Computed values

PET-MAD-S 1.6 (machine-learned potential) run on CaZn2As2 [P-3m1] finished: formation energy from the elements = -0.81 eV per atom
PBE0@PBE run on GaAlBaO3H2 [P-62c] finished: computed minimum direct band gap = 4.892 eV
PBE run on tungsten platinum sulfide (WPtS4) [P2/m], at the lattice parameters of WPtSe4 finished: N(E) within ~0.2 eV of EF = 0.466 states/eV per atom
r2SCAN run on SnSSe [Cc], +1.6% axial strain along [010] at fixed cross-section finished: electron effective mass = 0.34 m0